Calculated properties

[DFT-HSE06] (11-20) hexagonal NaIBr2 surface (P63/mmc), 6.9 Å thick layer: surface energy σ = 0.08 J/m²
[PET-OMAD-S (machine-learned potential)] (0001) hexagonal BeO surface (P63/m), 8.3 Å thick layer: surface energy σ = 1.29 J/m²
[vdW-DF3-opt1] (100) tetragonal KHI2 surface (I4/mcm), 3.9 Å thick layer: surface energy σ = 0.21 J/m²
[optB88-vdW] SnS2 (I-42d), (110) surface, 10.1 Å film (remark: doubtful: it includes the strain energy of another functional's geometry): surface energy σ = 0.66 J/m²